{"formula": "SiO2 (amorphous, surface OH: 4.1 nm⁻²)", "case": "band of the antisymmetric Si-O stretch of O bonded to two Si (one mode per cell) at the reacting site after the step O-H* + Si2Cl6 → O-Si(SiCl3)Cl2* + HCl (SiCl3 = trichlorosilyl), 1.5 nm² cell", "xc": "PBEsol", "remark": "one small patch, and a learned potential made the glass; the product may have lower forms", "mean length of the stretching bonds [Å]": 1.625}
{"formula": "(2×1) Si(001) with H termination everywhere else", "case": "band of the symmetric Si-Cl stretch of Cl bonded to Si (mixed with the symmetric Ge-Si stretch of Si bonded to two Cl and two Ge; one mode per cell) at the reacting site after the step SiCl2(g) → SiCl2* (at the two atoms of one dimer (bare Ge and bare Ge)), 2.4 nm² cell", "xc": "r²SCAN+rVV10", "remark": "the product may have lower forms", "mean length of the stretching bonds [Å]": 2.049, "Cartesian force constant between the bond's two atoms (along the bond) [eV/Å²]": 14.9, "share of the named motion in the band [%]": 60}